Calculated properties

K4I2O9 (P63/mmc)
functional: r²SCAN
electron density-of-states effective mass: 0.73 m_e
conduction-band effective DOS at 300 K: 1.6e+19 per cm³
energy difference between the first and second conduction bands: 0.21 eV
effective mass (holes): 6.9 m_e
valence band DOS mass: 6.0 m_e
valence-band effective DOS at 300 K: 3.7e+20 per cm³

C6H18ClN3O7S (P31c)
functional: r2SCAN+rVV10
electron density-of-states effective mass: 0.53 m_e
conduction-band effective DOS at 300 K: 9.8e+18 per cm³
energy difference between the first and second conduction bands: 1.29 eV
effective mass (holes): 16 m_e
valence band DOS mass: 21 m_e
valence-band effective DOS at 300 K: 2.4e+21 per cm³

K₂CuInCl₆ (Fm-3m)
functional: r2SCAN+rVV10
electron density-of-states effective mass: 0.28 m_e
conduction-band effective DOS at 300 K: 3.6e+18 per cm³
energy difference between the first and second conduction bands: 3.60 eV
effective mass (holes): 1.2 m_e
valence band DOS mass: 6.7 m_e
valence-band effective DOS at 300 K: 4.4e+20 per cm³

Cd₄SF₆ (P4₂/nmc)
functional: r²SCAN
electron density-of-states effective mass: 0.33 m_e
conduction-band effective DOS at 300 K: 4.8e+18 per cm³
energy difference between the first and second conduction bands: 2.27 eV
effective mass (holes): 3.8 m_e
valence band DOS mass: 7.5 m_e
valence-band effective DOS at 300 K: 5.2e+20 per cm³

Ca3Ga4O9 (Cmm2)
functional: r²SCAN
electron density-of-states effective mass: 0.38 m_e
conduction-band effective DOS at 300 K: 5.9e+18 per cm³
energy difference between the first and second conduction bands: 1.46 eV
effective mass (holes): 5.9 m_e
valence band DOS mass: 6.1 m_e
valence-band effective DOS at 300 K: 3.8e+20 per cm³

Ba2HfVO6 (I4/mmm)
functional: r2SCAN+U
electron density-of-states effective mass: 2.1 m_e
conduction-band effective DOS at 300 K: 7.7e+19 per cm³
splitting between the lowest CB and the next like-spin CB: 0.13 eV
effective mass (holes): 5.0 m_e
valence band DOS mass: 5.1 m_e
valence-band effective DOS at 300 K: 2.9e+20 per cm³

BaBAsO₅ (P3₁21)
functional: r²SCAN
electron density-of-states effective mass: 0.54 m_e
conduction-band effective DOS at 300 K: 1e+19 per cm³
energy difference between the first and second conduction bands: 1.34 eV
effective mass (holes): 2.0 m_e
valence band DOS mass: 4.6 m_e
valence-band effective DOS at 300 K: 2.5e+20 per cm³

C₃₄H₂₈N₄ (C2/m)
functional: r2SCAN+rVV10
electron density-of-states effective mass: 9.8 m_e
conduction-band effective DOS at 300 K: 7.7e+20 per cm³
energy difference between the first and second conduction bands: 0.81 eV
effective mass (holes): 24 m_e
valence band DOS mass: 10 m_e
valence-band effective DOS at 300 K: 8.5e+20 per cm³

KBiGeS4 (P21/c)
functional: r2SCAN+rVV10
electron density-of-states effective mass: 0.90 m_e
conduction-band effective DOS at 300 K: 2.1e+19 per cm³
energy difference between the first and second conduction bands: 0.00 eV
effective mass (holes): 2.3 m_e
valence band DOS mass: 5.6 m_e
valence-band effective DOS at 300 K: 3.3e+20 per cm³

Sr4OI6 (P63mc)
functional: r2SCAN+rVV10
electron density-of-states effective mass: 1.7 m_e
conduction-band effective DOS at 300 K: 5.4e+19 per cm³
energy difference between the first and second conduction bands: 0.00 eV
effective mass (holes): 2.3 m_e
valence band DOS mass: 2.1 m_e
valence-band effective DOS at 300 K: 7.7e+19 per cm³

Cs₃K₃HgCl₈ (R-3m)
functional: r2SCAN+rVV10
electron density-of-states effective mass: 0.83 m_e
conduction-band effective DOS at 300 K: 1.9e+19 per cm³
energy difference between the first and second conduction bands: 2.27 eV
effective mass (holes): 26 m_e
valence band DOS mass: 20 m_e
valence-band effective DOS at 300 K: 2.3e+21 per cm³

Na₄FeO₄ (P-1)
functional: r²SCAN
electron density-of-states effective mass: 8.0 m_e
conduction-band effective DOS at 300 K: 5.6e+20 per cm³
splitting between the lowest CB and the next like-spin CB: 0.01 eV
effective mass (holes): 4.4 m_e
valence band DOS mass: 8.2 m_e
valence-band effective DOS at 300 K: 5.9e+20 per cm³

Cu₃TaTeSe₂S (Cm)
functional: r²SCAN
electron density-of-states effective mass: 2.3 m_e
conduction-band effective DOS at 300 K: 8.8e+19 per cm³
energy difference between the first and second conduction bands: 0.42 eV
effective mass (holes): 0.72 m_e
valence band DOS mass: 0.81 m_e
valence-band effective DOS at 300 K: 1.8e+19 per cm³

TiNiSi (F-43m)
functional: r²SCAN
electron density-of-states effective mass: 2.4 m_e
conduction-band effective DOS at 300 K: 9.3e+19 per cm³
energy difference between the first and second conduction bands: 0.64 eV
effective mass (holes): 1.4 m_e
valence band DOS mass: 7.2 m_e
valence-band effective DOS at 300 K: 4.9e+20 per cm³

NaAgSnCl₆ (P-31c)
functional: r2SCAN+rVV10
electron density-of-states effective mass: 0.56 m_e
conduction-band effective DOS at 300 K: 1e+19 per cm³
energy difference between the first and second conduction bands: 0.64 eV
effective mass (holes): 1.5 m_e
valence band DOS mass: 8.1 m_e
valence-band effective DOS at 300 K: 5.8e+20 per cm³

Mg₃BiSb (P-1)
functional: r2SCAN+rVV10
electron density-of-states effective mass: 0.83 m_e
conduction-band effective DOS at 300 K: 1.9e+19 per cm³
energy difference between the first and second conduction bands: 0.07 eV
effective mass (holes): 0.50 m_e
valence band DOS mass: 1.3 m_e
valence-band effective DOS at 300 K: 3.8e+19 per cm³

Mn₂HfF₈ (C2/m)
functional: r2SCAN+U
electron density-of-states effective mass: 0.62 m_e
conduction-band effective DOS at 300 K: 1.2e+19 per cm³
splitting between the lowest CB and the next like-spin CB: 0.56 eV
effective mass (holes): 46 m_e
valence band DOS mass: 21 m_e
valence-band effective DOS at 300 K: 2.4e+21 per cm³

PaPuCl₅ (P2₁/m)
functional: r2SCAN+rVV10
electron density-of-states effective mass: 12 m_e
conduction-band effective DOS at 300 K: 1e+21 per cm³
splitting between the lowest CB and the next like-spin CB: 0.00 eV
separation between the spin-up and spin-down conduction band minima: 0.20 eV
effective mass (holes): 7.2 m_e
valence band DOS mass: 5.1 m_e

C₁₆H₈O₁₀V₂ (I4₁22)
functional: r2SCAN+rVV10
electron density-of-states effective mass: 6.3 m_e
conduction-band effective DOS at 300 K: 3.9e+20 per cm³
splitting between the lowest CB and the next like-spin CB: 0.01 eV
effective mass (holes): 12 m_e
valence band DOS mass: 6.4 m_e
valence-band effective DOS at 300 K: 4.1e+20 per cm³

Ba6PoO8 (Fm-3m)
functional: r²SCAN
electron density-of-states effective mass: 1.7 m_e
conduction-band effective DOS at 300 K: 5.4e+19 per cm³
energy difference between the first and second conduction bands: 0.00 eV
effective mass (holes): 2.1 m_e
valence band DOS mass: 8.5 m_e
valence-band effective DOS at 300 K: 6.2e+20 per cm³

wolframite-type GaNbO₄
functional: r²SCAN
electron density-of-states effective mass: 2.1 m_e
conduction-band effective DOS at 300 K: 7.5e+19 per cm³
energy difference between the first and second conduction bands: 0.00 eV
effective mass (holes): 2.6 m_e
valence band DOS mass: 5.8 m_e
valence-band effective DOS at 300 K: 3.5e+20 per cm³

Fr₂NaNdBr₆ (Fm-3m)
functional: r2SCAN+rVV10
electron density-of-states effective mass: 4.2 m_e
conduction-band effective DOS at 300 K: 2.1e+20 per cm³
energy difference between the first and second conduction bands: 0.00 eV
effective mass (holes): 1.9 m_e
valence band DOS mass: 7.6 m_e
valence-band effective DOS at 300 K: 5.3e+20 per cm³

Rb₂Cd(CO₃)₂ (R-3m)
functional: r²SCAN
electron density-of-states effective mass: 0.68 m_e
conduction-band effective DOS at 300 K: 1.4e+19 per cm³
energy difference between the first and second conduction bands: 1.95 eV
effective mass (holes): 2.6 m_e
valence band DOS mass: 3.5 m_e
valence-band effective DOS at 300 K: 1.7e+20 per cm³

CaV₄O₁₀ (Pmm2)
functional: r2SCAN+U
electron density-of-states effective mass: 7.9 m_e
conduction-band effective DOS at 300 K: 5.6e+20 per cm³
splitting between the lowest CB and the next like-spin CB: 0.42 eV
effective mass (holes): 10 m_e
valence band DOS mass: 9.1 m_e
valence-band effective DOS at 300 K: 6.9e+20 per cm³